DFT results

LC-ωPBE-D3(BJ)/SMD//B3LYP-D4 gives aqueous-phase Si–Ge bond scission in the SiGe cluster model SiH2(GeH3)-GeH3 by HF in the presence of acetic acid (3 more waters included explicitly, 1 mol dm⁻³ etchant with its components already associated, proceeds associatively) (remark: this method missed its lab check; ωB97M-V's barriers for Ge and SiGe are far above those from measured etch rates) a Gibbs energy barrier at 25 °C (largest rise from the reactants or any minimum reached first) of 111.2 kJ/mol and a log10 of the Eyring rate per bond in s⁻¹ (25 °C, 1 mol/L of preassociated etchant) of -6.7.